Simulation summary

We ran LDA on Zr2MoAu in Fm-3m (using the Ti2MoAu cell parameters) and found that its DOS within ~0.2 eV of EF is 0.650 states/eV per atom and its Fermi velocity averaged over the Fermi surface is 4.767 10⁵ m/s.

We ran PBEsol on AgScAu2Si2 in Amm2 and found that its DOS within ~0.4 eV of EF is 0.322 states/eV per atom and its maximum zone-centre vibrational frequency of the computational cell is 345.5 cm-1.

We ran PBEsol on GaAl3As3Bi in Pmm2 and found that its Debye temperature (elastic) is 300.0 K.

We ran HISS+SOC on SrW2O6 in C2/m (-1% biaxial strain parallel to (001)) and found that its theoretical Eg is 3.06 eV.

We ran PBEsol on Mn2GeSe4 in Cmmm (remark: not the ground state) and found that its transverse acoustic velocity vT in polycrystalline form is 2.328 km s⁻¹ and its Debye temperature (elastic) is 283.7 K.

We ran r2SCAN on Zr4SnGe in Imma and found that its calculated density is 7.121 g/cm^3, its average nearest-neighbor distance is 2.862 Å, its lattice parameter along the a axis is 5.720 Å, its b lattice parameter is 5.743 Å, its c lattice constant is 15.79 Å and its average distance from Ge to its 9 nearest neighbors is 2.936 Å.

We ran WC on SrAuCuSi2 in I-4m2 and found that its DOS within ~0.2 eV of EF is 0.311 states/eV per atom.

When LaSc2InN in P4/mmm is calculated with r2SCAN, the DOS within ~0.4 eV of EF is 0.578 states/eV per atom and the maximum zone-centre vibrational frequency of the computational cell is 439.2 cm-1.